Simulation summary

When an ordinary bond between two C atoms close to where SiO₂ meets the polar faces of 4H-SiC (interface model 4) (1.1 Å into the 4H-SiC from interface 1, the Si face, (0001), of 4H-SiC against SiO2, at a site bonded to 1 C + 3 Si, Fermi level at the VBM of 4H-SiC) is calculated with HISS (remark: one site in one model; not checked against measurements), the energy to form charge state 0 from the neutral as-built site is 0.00 eV, the energy to form charge state -1 from the neutral as-built site is 4.68 eV and the energy to form charge state -2 from the neutral as-built site is 8.87 eV.
When a regular Ga atom (as a self-trapping site) near the interface of amorphous HfO2 on amorphous InGaZnO4 (6.4 Å into the amorphous InGaZnO4 from interface 1, at a site bonded to 4 O, Fermi level at the VBM of amorphous InGaZnO4) is calculated with DFT (r2SCAN) (remark: one site in one model; not checked against measurements), the energy to form charge state 0 from the neutral as-built site is 0.00 eV.